Simulation summary

compound; system; functional; remark; result
Cl in place of O in the a-ZrO2 stack between TiN(001) electrodes, with an added 5.2 O/nm²; site coordinated to 1 Ti and 2 Zr, 2.1 Å from the electrode's surface plane at interface 1, 8.6×10¹³ cm⁻²; GGA-PBEsol; "one site in one model; includes a wider rearrangement of the stack; not checked against measurements"; E_f(E_F,electrode) relative to molecular Cl2 and molecular O2 2.92 eV
Si on Mo's site in a stack of monoclinic HfO2(010) between Mo(110) electrodes; topmost electrode plane facing the oxide at interface 1, 10 Mo + 1 O ligands, N_s = 9.4×10¹³ cm⁻²; GGA-PBEsol; "one site in one model; not checked against measurements"; formation energy at the electrode's Fermi level (against Si and bcc Mo) -0.51 eV
Si on Ta's site in a stack of amorphous Ta2O5 between TiN(001) electrodes with 5.2 more O per nm²; 2.7 Å from the electrode's outer plane at interface 1, at a site bonded to 1 N + 6 O, 8.6×10¹³ per cm²; HSE; "one site in one model; a hybrid's energy for a metal is a doubtful reference; not checked against measurements"; formation energy at the electrode's Fermi level (against Si and bcc Ta) 1.70 eV
Nb on Hf's site in a stack of amorphous HfO2 between TiN(001) electrodes; 2.1 Å from the electrode's outer plane at interface 1, at a site bonded to 1 N + 5 O, 8.6×10¹³ per cm²; r²SCAN; "one site in one model; not checked against measurements"; formation energy at the electrode's Fermi level (against bcc Nb and hcp Hf) 2.55 eV